MACE-MPA-0 (machine-learned potential) gives In₅GaSb₅As [P3m1] a formation energy of -0.13 eV/atom.

PBEsol gives Al₄TeS₅ [P1] a mean electron effective mass of 0.41 m_e.

PBEsol gives CsKScBiS₄ [P2/m] a lowest optical phonon at the zone centre (negative if imaginary) of 49.26 cm⁻¹, a mean electronic relative permittivity of 6.828 and a long-wavelength refractive index (mean over directions) of 2.613.

evGW@r2SCAN gives BaAg₂SnS₄ [I222] (uniaxial [010] strain of -2.4%) a theoretical smallest direct gap of 2.559 eV.

HSE06 gives Ti₂Rh [I4/mmm] ((001)-plane biaxial strain: -3.6%) a theoretical band gap of 0.00 eV. Experiment gives unstrained Ti2Rh (phase not stated) a band gap of 0 eV (a metal, no gap).

PET-OMat-S (machine-learned potential) gives RePt₅ [Cmmm] (remark: without LO-TO splitting) a highest zone-center phonon frequency of 177 cm-1.

PET-MAD-S 1.6 (machine-learned potential) gives ZrMo2O8 [C2/c] (+1% uniaxial strain along [100]) an energy relative to the unstrained cell of 0.295 meV/atom and a uniaxial stress, positive in tension of 0.792 GPa.

MACE-MPA-0 (machine-learned potential) gives Ga₃B₄P₇ [I4̄m2] (under an applied pressure of 6 GPa) a volume of 14.1 Å³/atom.

PBEsol+D3 gives Al₃PAs₂ [Cmc2₁] (remark: doubtful) a mean electron effective mass of 0.30 m_e.

r2SCAN+D3(BJ) predicts that SiSTe [R3̄m] (under biaxial strain of +1.5% in the (0001) plane, other dimensions fixed) has a lowest optical phonon at the zone centre (negative if imaginary) of 23.12 cm⁻¹.

PET-OMAD-S (machine-learned potential) predicts that LiTiRhSn [F4̄3m] has a shear modulus (Hill average) of 54.69 GPa, a Young's modulus (Hill average) of 144.1 GPa, an elastic constant C11 of 175.6 GPa, an elastic constant C12 of 108.8 GPa, an elastic constant C44 of 76.12 GPa and a Poisson's ratio (Hill average) of 0.317.

HSE06+D3(BJ) predicts that CdHg₅S₄Se₂ [P1] (remark: doubtful: it includes the strain energy of another functional's geometry) has an energy of mixing from Hg3S2Se and Cd3S2Se in the C2 structure of 3.063 meV/atom.